| Crystal | Symmetry | System | Theory | Remark | Result |
|---|---|---|---|---|---|
| MoNbTa2Se8 | #187 | In_Nb, 1 out of 4 | BEEF-vdW | doubtful: it includes the strain energy of another functional's geometry | substitution energy 3.3 eV |
| Al3CuNb2 | #194 | - | PET-OMat-S (machine-learned potential) | - | volume 15 Å³ per atom |
| Y3PSe2 | #164 | (11-20)-oriented surface, 8.0 Å thick film | rev-vdW-DF2 | - | density of states within about 0.2 eV of the Fermi level 0.613 states/eV per atom |
| SnInAu | #131 | Al_Sn, 1 out of 8 | DFT-PBEsol | - | density of states within about 0.4 eV of the Fermi level 0.355 states/eV per atom |
| ZnBr2 | #122 | (110)-oriented surface, 6.1 Å thick film | PET-OMAD-S (machine-learned potential) | - | surface energy 0.2 J/m² |
| EuFe4Sb12 | Im-3 | Mn substituting for Fe, 1 in 8 | DFT-PBEsol | not the ground state | largest spin moment on one atom 6.815 μB |
| In5KS8 | #12 | V_In^{0} (site 3 of 3), supercell of 28 atoms | DFT-PBEsol | doubtful: the cell, or its vacuum, may be too small for this result | largest spin moment on one atom 0.232 μB |
| NbNaK2O4 | #82 | (100)-oriented surface, 14.3 Å thick film | DFT-PBEsol | - | ionization potential 5.5 eV |
| SnNi2Ti2 | #136 | (100)-oriented surface, 13.5 Å thick film | HISS | - | density of states within about 0.2 eV of the Fermi level 0.387 states/eV per atom |
| Al2ZnPd4La | #166 | - | DFT (r2SCAN) | - | density of states within about 0.4 eV of the Fermi level 0.429 states/eV per atom |
| TaHfS2Se2 | #12 | P_S, 1 out of 12 | HSE06+D3(BJ) | - | density of states within about 0.4 eV of the Fermi level 0.265 states/eV per atom |
| HfWSi2C4 | P3m1 | - | DFT-PBEsol | without LO-TO splitting | top optical phonon 748 cm⁻¹ |
| GaPd6Ca2 | #12 | (001)-oriented surface, 5.9 Å thick film | MS-PBEl | doubtful: it includes the strain energy of another functional's geometry | surface energy 0.9 J/m² |
| ScSr2SbO6 | - | (010) slab, thickness ≈ 11 Å, S substituted for the outermost O | hybrid DFT (HSE06) | - | ionization potential 7.1 eV |
| Ag2Pt3 | - | (0001) slab, thickness ≈ 12 Å, Ru substituted for the outermost Pt | hybrid DFT (HSE06) | - | net moment 0.8 μB per atom |
| GaCoRuTa | #216 | (110)-oriented surface, 4.3 Å thick film | HISS | - | net moment 0.2 μB per atom |
| Ta2HfSi2 | #127 | - | LAK | doubtful: it includes the strain energy of another functional's geometry | energy of formation -0.6 eV per atom |
| V2Au | C2/m | (001) surface, 5.9 Å film | DFT (r2SCAN) | - | density of states within about 0.2 eV of the Fermi level 0.813 states/eV per atom |
| Fr2TlAlF6 | Fm-3m | Ge substituting for Al, 14.3% Ge | RS-DDH | - | computed widest gap near the Fermi level 3.639 eV; computed gap between filled and empty levels 3.190 eV; net spin moment of the cell 1 μB; largest spin moment on one atom 0.403 μB |
| ZnRh4Sc3 | #166 | (10-10)-oriented surface, 5.1 Å thick film | DFT (r2SCAN) | - | mean distance to the nearest neighbour 2.552 Å; distance between the film's outermost nuclei 4.020 Å; shortest distance between two atoms 2.447 Å |
| AlAg2KF6 | #148 | Hg_Al, 1 out of 4 | DFT-PBEsol | - | substitution energy 9.1 eV |
| Co2HgCuS4 | #10 | - | BEEF-vdW | - | density of states within about 0.4 eV of the Fermi level 0.421 states/eV per atom |
| Ni3Pt2 | #139 | (110)-oriented surface, 7.6 Å thick film | optB88-vdW | doubtful: it includes the strain energy of another functional's geometry | surface energy 2.4 J/m² |
| Nb5Ta3As3P5 | #8 | V_Nb^{0} (next to 4 As and 2 P), supercell of 32 atoms | hybrid DFT (HSE06) | - | density of states within about 0.4 eV of the Fermi level 0.305 states/eV per atom |
| TaRuRh2 | P4/mmm | Pt substituting for Ru, 1 in 8 | DFT (r2SCAN) | - | substitution energy -1.1 eV |
| HfZrCGe | P-6m2 | W substituting for Zr, 1 in 8 | hybrid DFT (HSE06) | - | density of states within about 0.4 eV of the Fermi level 0.321 states/eV per atom |
| PdGaCu2Zr8 | #89 | - | DFT-PBEsol | - | volume 19 Å³ per atom |
| Mg5Pd6Sn | P2/m | (001) surface, 19.9 Å film | hybrid DFT (HSE06) | - | computed band gap 0.0 eV |
| Cs2PdHgCl6 | I4/mmm | (100) surface, 7.4 Å film | hybrid DFT (HSE06) | - | surface energy 0.1 J/m² |
| GaZn3Pt4Sr2 | #115 | V_Pt^{0} (site 1 of 3), supercell size: 30 atoms, reference: pure elements | DFT (r2SCAN) | - | defect formation energy 1.6 eV |
| AlCaAsO | #186 | (11-20)-oriented surface, 3.9 Å thick film | sX-LDA | - | computed smallest direct gap 2.681 eV |
| IrV2Ti | #40 | (110)-oriented surface, 5.9 Å thick film | DFT-PBEsol | - | surface energy 3.1 J/m² |